Simulation summary

Sr-terminated strontium stannate (010) (orthorhombic perovskite structure)–Pt3Sn(111) interface by r2SCAN+rVV10 → metal–substrate distance 2.66 Å
boron phosphide (110) [F-43m] with a vanadium(110) [Im-3m] overlayer by r2SCAN+rVV10 (remark: this method failed a lab check: work of separation) → interfacial work of separation 4.05 J/m2
Nb3Au2/InGaAs2(001) interface by r2SCAN with HSE06 band edges (remark: this method failed its lab check) → Schottky barrier Φ_n -0.07 eV, Schottky barrier Φ_p 0.59 eV
Zn0.5Cd0.25Mg0.25S0.25Se0.4375Te0.3125/InP on InP(110) by HSE06 + spin-orbit coupling (remark: this method failed a lab check: barrier for electrons) → band offset CBM(second layer) − CBM(first layer) -0.253 eV
Sr3P2O8(0001) [R-3m] with a Mg4Ta2O9(0001) [P-3c1] overlayer by r2SCAN+rVV10 → interfacial work of separation 1.61 J/m2, d_min (film–substrate) 2.35 Å, interface dipole barrier 2.02 eV
cesium hexachlorostannate (110) [Fm-3m] with a ZrMo2(110) [Fd-3m] overlayer by r2SCAN+rVV10 → d_min (film–substrate) 2.44 Å, interface dipole barrier -0.40 eV
pentatungsten trisilicide/O-terminated diamond(110) interface by r2SCAN with HSE06 band edges (remark: this method failed its lab check) → Schottky barrier Φ_n 3.12 eV, Schottky barrier Φ_p 2.18 eV
Zr(0001) on YF3(001) (β-YF3 structure) by r2SCAN+rVV10 with HSE06 band edges → Schottky barrier Φ_n 3.16 eV
Ru with Pd in solid solution (500 K) by DFT (r2SCAN) → GB segregation free energy -0.485 eV, E_seg at the most stable site -0.605 eV, solute-induced volume change ΔV per solute atom 1.196 Å^3
hafnium oxide (−111) (baddeleyite structure)–rhodium(111) interface by r2SCAN+rVV10 with HSE06 band edges → Schottky barrier Φ_n 2.35 eV
crystalline MoW electrode on a-HfO2 by r2SCAN with HSE06 band edges (remark: a learned potential made the glass; doubtful) → Schottky barrier Φ_p 3.948 eV
beryllium telluride (110) [F-43m]/calcium orthostannate (101) [Pbam] interface by r2SCAN+rVV10 with HSE06 band edges → band offset VBM(film) − VBM(substrate) 2.83 eV, band offset CBM(film) − CBM(substrate) 0.74 eV
AlxGa1−xN (x = 0.6875)/InxGa1−xN (x = 0.125) interface (substrate: GaN(0001)) by HSE06 + spin-orbit coupling (remark: this method failed a lab check: barrier for holes) → band offset VBM(first layer) − VBM(second layer) -0.531 eV
1L-MoxW1−xSe2 (x = 0.5)/1L-hafnium diselenide by r2SCAN+rVV10 with HSE06 band edges → band offset CBM(top layer) − CBM(bottom layer) 1.038 eV
AgCu2PS4(110) [Pmn21]/magnesium germanium phosphide (100) [I-42d] interface by r2SCAN+rVV10 with HSE06 band edges → band offset VBM(film) − VBM(substrate) -0.33 eV, band offset CBM(film) − CBM(substrate) 0.07 eV
barium stannate (110) [Pm-3m]/CuBSe2(110) [I-42d] interface by r2SCAN+rVV10 with HSE06 band edges → band offset VBM(film) − VBM(substrate) -2.50 eV, band offset CBM(film) − CBM(substrate) -2.26 eV